Computed values

When the reaction Ru(EtCp)2 → C14H17Ru* + H* (by C-H scission; Ru(EtCp)2 = bis(ethylcyclopentadienyl)ruthenium) at a full inhibitor layer of acetylacetone (enol) (bound by Hacac → C5H7O2* + ½ H2; 2.7 per nm²) on bare cobalt(0001) (surface cell area 1.47 nm²) is calculated with r²SCAN+rVV10 (remark: the inhibitors move aside, over an unknown barrier), the Bader charge of the reacting Co atom at the transition state is 0.20 e, the Bader charge of the reacting C atom at the transition state is -0.22 e and the Bader charge of the reacting H atom at the transition state is -0.17 e.